Crystal & Space group & Case & Method & Remark & Result \\
\hline
orthorhombic lithium trisilicate & Pbcm, #57 & [100] axis strained uniaxially by -0.8% & PET-OMat-S (machine-learned potential) & - & strain energy 0.215 meV per atom; longitudinal stress in uniaxial tension (+) or compression (−) -0.688 GPa \\
tetragonal LaY$_{3}$Ag$_{4}$O$_{4}$ & I4mm, #107 & +1% (100) biaxial strain & r²SCAN & - & atomic volume 19.4 Å³/atom \\
orthorhombic NbWCoCu & Pmm2, #25 & - & LDA & - & atomic volume 13.2 Å³/atom \\
WAlO4 & Imm2 & - & HSE06 & - & computed E$_{g}$ 0.00 eV \\
tetragonal V$_{2}$CrIr$_{9}$ & P4/mmm, #123 & - & r²SCAN & - & atomic volume 13.8 Å³/atom \\
CH4N2Se & P-421m & - & vdW-DF3-opt2 & - & computed E$_{g}$ 3.25 eV \\
orthorhombic HfGeSeTe$_{3}$ & Cmc2$_{1}$, #36 & - & rev-vdW-DF2 & - & m$_{e}$* 0.39 m₀ \\
NaAlGeSe4 & I-4 & - & mBEEF & doubtful: it relaxed to a cell whose proportions differ from the given one's by over 8% & m$_{e}$* 0.86 m₀ \\